DFT-r2SCAN gives Al₇As₅Sb₂ (R3m) a ρ of 3.877 g cm⁻³, a mean nearest-neighbour (NN) spacing of 2.492 Å, a lattice constant a of 4.115 Å, a lattice constant c of 70.71 Å and an avg. NN distance at the Al site (4 neighbors) of 2.523 Å.
DFT-r2SCAN predicts that IrGe2 (Fm-3m) has a ρ of 10.80 g cm⁻³, a mean nearest-neighbour (NN) spacing of 2.564 Å, a lattice constant a of 5.921 Å and an avg. NN distance at the Ge site (4 neighbors) of 2.564 Å.
DFT-r2SCAN gives Sr3Mg2Ag2P4 (P-3m1) a ρ of 4.211 g cm⁻³, a mean nearest-neighbour (NN) spacing of 2.741 Å, a lattice constant a of 4.361 Å, a lattice constant c of 15.59 Å and a first-shell ⟨d⟩ at the P site of 2.580 Å.
DFT-r2SCAN gives NiPt2 (Cmmm) (remark: doubtful: two programs disagree under PBEsol) a ρ of 17.78 g cm⁻³, a lattice constant a of 3.851 Å and an avg. NN distance at the Pt site (12 neighbors) of 2.709 Å.